Calculated properties

r2SCAN+rVV10 run on CoPtS4 [P2/m] finished: mean Bader basin volume (Co) = 9.2 Å³, mean Bader basin volume (Pt) = 15.7 Å³, mean Bader basin volume (S) = 18.3 Å³
DFT-r2SCAN run on ordered Ba0.5Sr0.5NiAs2 [Amm2] finished: mean Bader basin volume (Ba) = 24.2 Å³, mean Bader basin volume (Sr) = 18.4 Å³, mean Bader basin volume (Ni) = 13.9 Å³, mean Bader basin volume (As) = 24.1 Å³
DFT-r2SCAN run on Rb3CuSi4 [Pmmn] finished: mean Bader basin volume (Rb) = 31.0 Å³, mean Bader basin volume (Cu) = 20.2 Å³, mean Bader basin volume (Si) = 33.4 Å³
DFT-r2SCAN run on BaSi2 [P4332] finished: mean Bader basin volume (Ba) = 26.9 Å³, mean Bader basin volume (Si) = 24.8 Å³
r2SCAN+rVV10 run on Rb2LiGaSb2 [Ibam] finished: mean Bader basin volume (Rb) = 31.2 Å³, mean Bader basin volume (Li) = 4.3 Å³, mean Bader basin volume (Ga) = 19.6 Å³, mean Bader basin volume (Sb) = 52.2 Å³
r2SCAN+rVV10 run on C12H10Ho2O16 [P-1] finished: mean Bader basin volume (Ho) = 12.5 Å³, mean Bader basin volume (H) = 2.6 Å³, mean Bader basin volume (C) = 7.5 Å³, mean Bader basin volume (O) = 15.1 Å³
r2SCAN+rVV10 run on SbCl4F [I-4] finished: mean Bader basin volume (Sb) = 11.5 Å³, mean Bader basin volume (Cl) = 31.9 Å³, mean Bader basin volume (F) = 13.4 Å³
DFT-r2SCAN run on CeNF [P4/nmm] finished: mean Bader basin volume (Ce) = 16.4 Å³, mean Bader basin volume (N) = 13.9 Å³, mean Bader basin volume (F) = 13.6 Å³
DFT-r2SCAN run on LaPS [Pnma] finished: mean Bader basin volume (La) = 20.4 Å³, mean Bader basin volume (P) = 23.1 Å³, mean Bader basin volume (S) = 26.6 Å³
DFT-r2SCAN run on Zr6C2N [P42/mnm] finished: mean Bader basin volume (Zr) = 17.7 Å³, mean Bader basin volume (C) = 15.9 Å³, mean Bader basin volume (N) = 13.1 Å³
DFT-r2SCAN run on V2Fe3Ge2 [R3m] finished: mean Bader basin volume (V) = 9.8 Å³, mean Bader basin volume (Fe) = 12.1 Å³, mean Bader basin volume (Ge) = 15.1 Å³
DFT-r2SCAN run on Sc4SnS2 [Cmcm] finished: mean Bader basin volume (Sc) = 13.4 Å³, mean Bader basin volume (Sn) = 39.4 Å³, mean Bader basin volume (S) = 25.3 Å³
DFT-r2SCAN run on YPt2CuSi2 [P-3m1] finished: mean Bader basin volume (Y) = 14.9 Å³, mean Bader basin volume (Pt) = 24.1 Å³, mean Bader basin volume (Cu) = 11.0 Å³, mean Bader basin volume (Si) = 12.7 Å³
DFT-r2SCAN run on Sr2CuGaO3S [P4/nmm] finished: mean Bader basin volume (Sr) = 16.2 Å³, mean Bader basin volume (Cu) = 12.4 Å³, mean Bader basin volume (Ga) = 7.8 Å³, mean Bader basin volume (O) = 13.8 Å³, mean Bader basin volume (S) = 23.1 Å³
DFT-r2SCAN run on Ta6Nb5 [C2/m] finished: mean Bader basin volume (Ta) = 18.6 Å³, mean Bader basin volume (Nb) = 17.4 Å³
DFT-r2SCAN run on NbO2 [P-1] finished: mean Bader basin volume (Nb) = 10.4 Å³, mean Bader basin volume (O) = 13.9 Å³
r2SCAN+U run on CuMg30TiO32 [P4/mmm] finished: mean Bader basin volume (Cu) = 10.6 Å³, mean Bader basin volume (Mg) = 4.5 Å³, mean Bader basin volume (Ti) = 7.8 Å³, mean Bader basin volume (O) = 14.0 Å³
DFT-r2SCAN run on La6Mg5Bi [Cmmm] finished: mean Bader basin volume (La) = 31.3 Å³, mean Bader basin volume (Mg) = 29.4 Å³, mean Bader basin volume (Bi) = 44.9 Å³
DFT-r2SCAN run on Co5Pt [Cm] finished: mean Bader basin volume (Co) = 10.7 Å³, mean Bader basin volume (Pt) = 16.3 Å³
r2SCAN+U run on spinel cobalt orthosilicate finished: mean Bader basin volume (Co) = 8.5 Å³, mean Bader basin volume (Si) = 2.9 Å³, mean Bader basin volume (O) = 11.9 Å³
r2SCAN+rVV10 run on Cs2EuBr2Cl2 [I4/mmm] finished: mean Bader basin volume (Cs) = 40.9 Å³, mean Bader basin volume (Eu) = 19.5 Å³, mean Bader basin volume (Br) = 48.0 Å³, mean Bader basin volume (Cl) = 33.5 Å³
r2SCAN+U+rVV10 run on RbTlFeCl5 [C2/c] finished: mean Bader basin volume (Rb) = 28.7 Å³, mean Bader basin volume (Tl) = 34.7 Å³, mean Bader basin volume (Fe) = 11.1 Å³, mean Bader basin volume (Cl) = 33.8 Å³
r2SCAN+U run on Bi2FeSbO8 [Cmmm] finished: mean Bader basin volume (Bi) = 14.8 Å³, mean Bader basin volume (Fe) = 8.4 Å³, mean Bader basin volume (Sb) = 9.6 Å³, mean Bader basin volume (O) = 13.8 Å³
DFT-r2SCAN run on Ca3Rh4Ge4 [I-43m] finished: mean Bader basin volume (Ca) = 14.5 Å³, mean Bader basin volume (Rh) = 21.8 Å³, mean Bader basin volume (Ge) = 21.4 Å³